Computed values

r2SCAN predicts that C₂InMgTa₄ (P6̄m2) (same cell size and shape as MgZr₄InC₂) has a DOS within ~0.2 eV of EF of 0.433 states/eV per atom.